First-principles data

At the r²SCAN with HSE06 band edges level, silicon in an interstitial position in rhombohedral perovskite LaAlO<sub>3</sub> (remark: r2SCAN misplaces the host's 4f levels; a lower state may be missing; a charge may not be stable; the host's gap may be too narrow) shows a (3+/2+) defect level above the top of the valence band of 3.35 eV and a (3+/2+) defect level below the bottom of the conduction band of 1.97 eV. According to r²SCAN with HSE06 band edges, a substitutional arsenic impurity at the oxygen site in HfZrO<sub>4</sub> in P-1, #2 (ordered alloy, host site 2i (neighbors: 1 × Hf, 2 × Zr, 1 × O, ⟨d⟩ = 2.20 Å)) (remark: an unsure finite-size correction; the host's gap may be too narrow; this method missed its lab check) has a (7+/5+) defect level above the top of the valence band of 0.95 eV and a (7+/5+) defect level below the bottom of the conduction band of 4.43 eV. According to DD-RSH-CAM + a hydrogenic model with r²SCAN's band mass, interstitial Al in rhombohedral Bi2Se3 in R-3m (remark: a lower state may be missing; spin-orbit coupling matters here, and is left out; this method missed its lab check) has a (3+/2+) defect level above the top of the valence band of 0.74 eV, a (3+/2+) defect level below the bottom of the conduction band of 0.01 eV, a (2+/+) defect level above the top of the valence band of 0.75 eV, a (2+/+) defect level below the bottom of the conduction band of 0.00 eV, a (+/0) defect level above the top of the valence band of 0.75 eV and a (+/0) defect level below the bottom of the conduction band of 0.00 eV. According to PBEsol on r²SCAN geometries, one Au interstitial in FSG (SiOF) with 7% F (lowest-energy site per supercell, averaged over supercells) (remark: not checked against measurements; the glass is a bond-switching model) has a (+/0) defect level above the top of the valence band of 3.17 eV and a (0/-) defect level above the top of the valence band of 3.30 eV. According to HSE06, a substitutional tin impurity at the phosphorus site in InAlP<sub>2</sub> in P-4m2, #115 (remark: not checked against measurements) has a (+/0) defect level above the top of the valence band of 0.48 eV, a (+/0) defect level below the bottom of the conduction band of 1.79 eV, a (0/-) defect level above the top of the valence band of 0.90 eV and a (0/-) defect level below the bottom of the conduction band of 1.36 eV. At the HSE06 level, a substitutional cobalt impurity at the germanium site in α-quartz GeO<sub>2</sub> (remark: less sure for a partly filled d or f shell; the host's gap may be too narrow; this method missed its lab check) shows a (0/-) defect level above the top of the valence band of 2.76 eV, a (0/-) defect level below the bottom of the conduction band of 2.82 eV, a (-/2-) defect level above the top of the valence band of 5.13 eV and a (-/2-) defect level below the bottom of the conduction band of 0.46 eV. According to DD-r²SCAN, La on Al's site next to La on Al's site in alpha-Al2O3 in R-3c (in its lowest form at each charge) (remark: not checked against measurements) has a (+/0) defect level above the top of the valence band of 2.03 eV, a pressure coefficient of the (+1/0) transition level relative to the valence band maximum of -1 meV/GPa and a pressure coefficient of the depth of the (+1/0) charge transition level below the conduction band edge of 52 meV/GPa. At the DD-r²SCAN level, a complex of a substitutional gallium dopant and a substitutional nitrogen dopant in Ge (global-minimum configuration found for each charge state) shows a (0/-) defect level above the top of the valence band of 0.42 eV, a pressure coefficient of the (0/-1) transition level relative to the valence band maximum of 24 meV/GPa and a pressure coefficient of the depth of the (0/-1) charge transition level below the conduction band edge of 24 meV/GPa. According to DD-r²SCAN, a complex of hydrogen in an interstitial position and oxygen in an interstitial position in zincblende SiGe (ordered-alloy cell, spin magnetization 0 μB with defect charge +1 and 1 μB with defect charge 0, defect charge 0 taken in a metastable atomic arrangement) (remark: one charge is never the lowest (negative U); depends on the cell's size) has a (+/0) defect level above the top of the valence band of 1.04 eV and a (+/0) defect level below the bottom of the conduction band of 0.05 eV. At the HSE06 level, a substitutional manganese impurity at the cerium site in fluorite CeO<sub>2</sub> (remark: less sure for a partly filled d or f shell; r2SCAN misplaces the host's 4f levels; the host's gap may be too narrow; this method missed its lab check) shows a (2+/+) defect level above the top of the valence band of 0.85 eV, a (2+/+) defect level below the bottom of the conduction band of 2.78 eV, a (+/-) defect level above the top of the valence band of 1.31 eV and a (+/-) defect level below the bottom of the conduction band of 2.32 eV. According to HISS, a complex of a substitutional silicon impurity at the arsenic site and a gallium vacancy defect in GaAs (net spin moment: 1 μB for charge -1, 0 μB for charge -2) (remark: one charge is never the lowest (negative U); this method missed its lab check) has a (-/2-) defect level above the top of the valence band of 0.62 eV and a (-/2-) defect level below the bottom of the conduction band of 1.10 eV. According to r2SCAN, a substitutional carbon impurity at the oxygen site in MgO (net spin moment: 1 μB for charge +5, 0 μB for charge +4) (remark: it has rearranged away from the named sites; one charge is never the lowest (negative U); an unsure charge correction; one charge would lose its carrier to a band; this method missed its lab check) has a (5+/4+) defect level above the top of the valence band of -0.83 eV and a (5+/4+) defect level below the bottom of the conduction band of 6.52 eV. At the r²SCAN+rVV10 with HSE06 band edges level, a substitutional potassium impurity at the molybdenum site in 2H-MoTe<sub>2</sub> shows a (-/2-) defect level above the top of the valence band of 0.73 eV and a (-/2-) defect level below the bottom of the conduction band of 0.46 eV. At the DD-r²SCAN level, a complex of a substitutional indium impurity at the hafnium site and a substitutional sulfur impurity at the oxygen site in monoclinic HfO<sub>2</sub> in P2<sub>1</sub>/c, #14 (global-minimum configuration found for each charge state) (remark: its two charges lie on unlike sites or axes; not checked against measurements) shows a (3+/+) defect level above the top of the valence band of 2.20 eV, a pressure coefficient of the (+3/+1) transition level relative to the valence band maximum of -11 meV/GPa and a pressure coefficient of the depth of the (+3/+1) charge transition level below the conduction band edge of 19 meV/GPa. According to HSE06, a substitutional barium impurity at the aluminum site in ScAl<sub>7</sub>N<sub>8</sub> in Cm, #8 (ordered-alloy cell, site 2a, N coordination number 4, mean interatomic distance to these N atoms 1.91 Å) (remark: a charge may not be stable; a lower state may be missing; the host's gap may be too narrow; not checked against measurements) has a (3+/2+) defect level above the top of the valence band of 0.01 eV and a (3+/2+) defect level below the bottom of the conduction band of 5.33 eV. According to HSE06, a complex of a substitutional germanium impurity at the silicon site and a substitutional magnesium impurity at the silicon site in 4H-SiC (at the h site of Si and the k site of Si, spin moment 1 μB in charge state -1 and 0 μB in charge state -2) (remark: the pair isn't bound at some charges) has a (-/2-) defect level above the top of the valence band of 1.21 eV and a (-/2-) defect level below the bottom of the conduction band of 1.93 eV. At the HSE06 level, a complex of a substitutional beryllium impurity at the aluminum site and a substitutional carbon impurity at the nitrogen site in AlN (global-minimum configuration found for each charge state) (remark: not checked against measurements) shows a (0/-) defect level above the top of the valence band of 1.75 eV, a pressure coefficient of the (0/-1) transition level relative to the valence band maximum of -3 meV/GPa and a pressure coefficient of the depth of the (0/-1) charge transition level below the conduction band edge of 46 meV/GPa. According to r2SCAN, a substitutional antimony impurity at the yttrium site in C-type Y<sub>2</sub>O<sub>3</sub> (6-fold O-coordinated Y site, mean distance 2.28 Å, total magnetic moment 0 μB for q = -2 and 1 μB for q = -3) (remark: it has rearranged away from the named sites; one charge is never the lowest (negative U); one charge would lose its carrier to a band; the host itself traps this carrier about as well; this method missed its lab check) has a (2-/3-) defect level above the top of the valence band of 4.70 eV and a (2-/3-) defect level below the bottom of the conduction band of -0.03 eV. According to HSE06, a substitutional platinum impurity at the antimony site in tellurantimony (Sb<sub>2</sub>Te<sub>3</sub>) (remark: an unsure finite-size correction; spin-orbit coupling matters here, and is left out; less sure for a partly filled d or f shell; a lower state may be missing; a charge may not be stable; this method missed its lab check) has a (+/-) defect level above the top of the valence band of 0.11 eV and a (+/-) defect level below the bottom of the conduction band of 0.37 eV. According to HSE06, a substitutional copper impurity at the aluminum site in zincblende AlP (remark: less sure for a partly filled d or f shell; this method missed its lab check) has a (0/-) defect level above the top of the valence band of 0.75 eV, a (0/-) defect level below the bottom of the conduction band of 1.54 eV, a (-/2-) defect level above the top of the valence band of 1.37 eV and a (-/2-) defect level below the bottom of the conduction band of 0.91 eV. At the r²SCAN with HSE06 band edges level, vanadium (V, which isn't a vacancy) on Al's site in Ga7AlAs8 in F-43m (an ordered alloy) (remark: spin-orbit coupling matters here, and is left out; less sure for a partly filled d or f shell; a charge may not be stable; this method missed its lab check) shows a (0/-) defect level above the top of the valence band of 1.41 eV and a (0/-) defect level below the bottom of the conduction band of 0.07 eV. At the HSE06 + a hydrogenic model with r²SCAN's band mass level, copper in an interstitial position in BiSbTe<sub>3</sub> in P2/m, #10 (ordered alloy) (remark: an unsure finite-size correction; a lower state may be missing; spin-orbit coupling matters here, and is left out; less sure for a partly filled d or f shell; this method missed its lab check) shows a (+/0) defect level above the top of the valence band of 0.63 eV and a (+/0) defect level below the bottom of the conduction band of 0.00 eV. According to DD-PBE0 on r²SCAN geometries, an added yttrium atom in amorphous silicon oxycarbide with 9% C and no H (lowest-energy site per supercell, averaged over supercells) (remark: not checked against measurements; the glass is a bond-switching model) has a (+/0) defect level above the top of the valence band of 5.41 eV. According to r2SCAN, a substitutional titanium impurity at the zirconium site in monoclinic ZrO<sub>2</sub> in P2<sub>1</sub>/c, #14 (net spin moment: 0 μB for charge 0, 1 μB for charge -1) (remark: this method missed its lab check) has a (0/-) defect level above the top of the valence band of 3.34 eV and a (0/-) defect level below the bottom of the conduction band of 0.82 eV. At the r2SCAN level, a complex of a substitutional tin dopant and hydrogen in an interstitial position in cubic diamond (C) (global-minimum configuration found for each charge state) (remark: the pair may not be bound) shows a (+/0) defect level above the top of the valence band of 2.18 eV, a pressure coefficient of the (+1/0) transition level relative to the valence band maximum of 16 meV/GPa and a pressure coefficient of the depth of the (+1/0) charge transition level below the conduction band edge of -10 meV/GPa. At the HSE06 level, a substitutional rhenium impurity at the gallium site in GaAl<sub>3</sub>P<sub>4</sub> in P-43m, #215 (ordered alloy) (remark: spin-orbit coupling matters here, and is left out; less sure for a partly filled d or f shell) shows a (+/0) defect level above the top of the valence band of 0.86 eV, a (+/0) defect level below the bottom of the conduction band of 1.44 eV, a (0/-) defect level above the top of the valence band of 2.13 eV and a (0/-) defect level below the bottom of the conduction band of 0.18 eV. At the HSE06 level, copper in an interstitial position in Mg<sub>3</sub>CdTe<sub>4</sub> in P-43m, #215 (ordered alloy) (remark: a lower state may be missing; spin-orbit coupling matters here, and is left out; less sure for a partly filled d or f shell; the host's gap may be too narrow; this method missed its lab check) shows a (+/-) defect level above the top of the valence band of 2.51 eV and a (+/-) defect level below the bottom of the conduction band of 0.24 eV. According to r2SCAN, a complex of a substitutional gold dopant and a substitutional bismuth dopant in Si (global-minimum configuration found for each charge state) (remark: the spin is unsure) has a (0/-) defect level above the top of the valence band of 0.53 eV, a pressure coefficient of the (0/-1) transition level relative to the valence band maximum of 2 meV/GPa and a pressure coefficient of the depth of the (0/-1) charge transition level below the conduction band edge of -20 meV/GPa. According to G0W0 from r²SCAN + r²SCAN relaxation energies, nickel in an interstitial position in zircon (ZrSiO<sub>4</sub>) (remark: a lower state may be missing; less sure for a partly filled d or f shell; the carriers may be the host's own; a charge may not be stable; the host's gap may be too narrow; not converged with the cell's size; not checked against measurements) has a (0/2-) defect level above the top of the valence band of 6.26 eV. At the DD-PBE0 on r²SCAN geometries level, interstitial Rh in a-SiOₓ with stoichiometry parameter x = 1.75 (lowest-energy site per supercell, averaged over supercells) (remark: not checked against measurements; the glass is a bond-switching model) shows a (2+/+) defect level above the top of the valence band of 1.39 eV, a (+/0) defect level above the top of the valence band of 3.98 eV and a (0/-) defect level above the top of the valence band of 4.62 eV. According to HSE06, a substitutional chromium impurity at the zinc site in ZnSe (net spin moment: 3 μB for charge +1, 4 μB for charge 0) has a (+/0) defect level above the top of the valence band of 0.46 eV and a (+/0) defect level below the bottom of the conduction band of 1.96 eV. In the lab, ZnSe (F-43m) shows a defect level above the valence band of 0.44 eV (for Cr, single donor (0/+)) and a defect level above the valence band of 0.46 eV (for Cr, donor (0/+), substitutional on cation site). At the HSE06 level, a substitutional phosphorus impurity at the sulfur site in Zn<sub>4</sub>SeS<sub>3</sub> in P-43m, #215 (ordered alloy) (remark: the host's gap may be too narrow; not checked against measurements) shows a (0/-) defect level above the top of the valence band of 0.77 eV and a (0/-) defect level below the bottom of the conduction band of 2.27 eV.